Calculated properties

crystal & symmetry & system & method & remark & result & measured \\
\hline
MgIn$_6$Sn$_2$ intermetallic & P-3m1 & (11-20) face, 10.3-Å-thick slab & MACE-MPA-0 (machine-learned potential) & - & γ$_{surf}$ 0.29 J/m² & - \\
(010) brookite TiO$_2$ surface & - & 9.2-Å-thick slab & DFT-PBEsol & - & electron affinity 5.31 eV & TiO2 (phase not stated): electron affinity 4.1 eV (from conduction band minimum versus vacuum) \\
Ga$_7$P$_2$As$_5$ & Cm & point defect $\mathrm{V_{As}}^{0}$ (site 5 of 5), 28-atom simulation cell & DFT-r2SCAN & - & calculated widest gap in the density of states around E$_F$ 0.457 eV; calculated HOMO-LUMO gap 0.000 eV & - \\
zirconium telluride (Zr$_5$Te$_6$) & P-3m1 & point defect $\mathrm{Na_{Zr}}$ (site 1 of 4), site fraction 1/15 & DFT-r2SCAN & - & lattice constant a 12.11 Å; length of lattice vector c 6.946 Å; average of the 6 shortest interatomic distances from the doping site 3.046 Å; ΔV/V (per-atom volumes) 1.992 % & - \\
CdHg$_4$SSe$_4$ & Imm2 & - & DFT-PBEsol & - & min. optical phonon freq. at Γ (imag. as negative) 18.17 cm⁻¹ & - \\
Hf$_3$TiS$_4$Se$_4$ & Cm & two-dimensional (2D) nanosheet, 2-layer slab & rVV10 & - & electron affinity 5.56 eV & - \\
Sc3Ni2Ga & P4/mmm & (110) surface, 9.0 Å film & DFT-r2SCAN & - & density of electronic states g(E) within roughly 0.2 eV on either side of the Fermi level 0.704 states/eV per atom & - \\
V$_5$W$_2$Cr intermetallic & I4/mmm & (100) face, 8.5-Å-thick slab & DFT-HSE06 & doubtful: it includes the strain energy of another functional's geometry & γ$_{surf}$ 3.03 J/m² & - \\